{"compound": "Mg2HgF6", "space_group": "P-31m", "method": "r2SCAN", "volumetric mass density [g/cm³]": 5.28, "energy relative to the most stable decomposition products [meV atom⁻¹]": 35, "cohesive energy [eV per atom]": 4.08}
{"compound": "cerium cobalt boride CeCoB4", "space_group": "Cmmm, no. 65", "method": "PBE", "volumetric mass density [g/cm³]": 6.76, "energy relative to the most stable decomposition products [meV atom⁻¹]": 62, "cohesive energy [eV per atom]": 6.27, "DOS(EF) [per eV per atom]": 0.42}
{"compound": "calcium gold phosphide CaAuP", "space_group": "P63/mmc, no. 194", "method": "r2SCAN", "volumetric mass density [g/cm³]": 7.12, "energy relative to the most stable decomposition products [meV atom⁻¹]": 9, "cohesive energy [eV per atom]": 3.97, "DOS(EF) [per eV per atom]": 0.16}
{"compound": "potassium calcium arsenide KCaAs", "space_group": "Pnma, no. 62", "method": "r2SCAN+rVV10", "volumetric mass density [g/cm³]": 2.85, "cohesive energy [eV per atom]": 3.11}
{"compound": "GeB2O3F2", "space_group": "P31m, no. 157", "method": "r2SCAN+D4", "volumetric mass density [g/cm³]": 3.86, "energy relative to the most stable decomposition products [meV atom⁻¹]": -17}
{"compound": "NaCl-type NdTe", "method": "PBE", "volumetric mass density [g/cm³]": 7.01, "energy relative to the most stable decomposition products [meV atom⁻¹]": -140, "DOS(EF) [per eV per atom]": 0.59, "observed": "density = 7.4 g/cm³ (cubic, theoretical density)"}
{"compound": "strontium lanthanum bismuth telluride SrLa3Bi3Te", "space_group": "P4/mmm, no. 123", "method": "r2SCAN", "volumetric mass density [g/cm³]": 7.04, "energy relative to the most stable decomposition products [meV atom⁻¹]": 20, "cohesive energy [eV per atom]": 4.31, "DOS(EF) [per eV per atom]": 0.018}
{"compound": "InZrGeTe", "space_group": "P4/nmm, no. 129", "method": "r2SCAN", "volumetric mass density [g/cm³]": 7.16, "cohesive energy [eV per atom]": 4.20, "DOS(EF) [per eV per atom]": 0.29}
{"compound": "magnesium osmium phosphide MgOs2P2", "space_group": "I4/mmm, no. 139", "method": "r2SCAN", "volumetric mass density [g/cm³]": 10.37, "cohesive energy [eV per atom]": 5.40, "DOS(EF) [per eV per atom]": 0.309}
{"compound": "cesium zinc indium fluoride CsZn2InF6", "space_group": "Fm-3m, no. 225", "method": "r2SCAN", "volumetric mass density [g/cm³]": 5.64, "energy relative to the most stable decomposition products [meV atom⁻¹]": 70, "cohesive energy [eV per atom]": 3.62}
{"compound": "Li3CoNiGa3", "space_group": "R3m", "method": "r2SCAN", "volumetric mass density [g/cm³]": 5.80, "energy relative to the most stable decomposition products [meV atom⁻¹]": 68, "cohesive energy [eV per atom]": 3.09, "DOS(EF) [per eV per atom]": 0.42}
{"compound": "Ca2Ba2P2O", "space_group": "I4/mmm, no. 139", "method": "r2SCAN+rVV10", "volumetric mass density [g/cm³]": 4.04, "cohesive energy [eV per atom]": 4.63}